[ωB97M-V//r2SCAN+rVV10] α-cristobalite SiO2(101) with 2.4 OSiMe3 and 2.4 OH per nm², etch step (*O)Si(CH3)3 + HCl(g) + H2O(g) → (*O)SiCl(CH3)2 + CH4(g) + H2O(g) (HCl replacing CH3, with H2O as the proton's relay), 1.63 nm² cell (remark: not checked against measurements): co-adsorption energy of both molecules before reaction (negative if bound) = -1.12 eV, reaction energy (from the separated reactants to the separated products) = -1.24 eV, reaction energy (from the separated reactants to the adsorbed products, before desorption) = -1.75 eV, desorption energy of both gaseous products = 0.51 eV